According to optB88-vdW, PdCuSe4 in P2/m (remark: doubtful: it includes the strain energy of another functional's geometry) has a formation energy from the elements of -0.16 eV/atom.

At the LDA level, SnCdTe2 in P6_3mc shows a formation energy from the elements of -0.14 eV/atom.

At the r²SCAN level, Be8CoIrAl2 in P-4m2 (periodic 1/1 multilayer) shows a formation energy from the elements of -0.48 eV/atom.

At the r²SCAN level, NbSiAs in P4/nmm shows a formation energy from the elements of -0.65 eV/atom.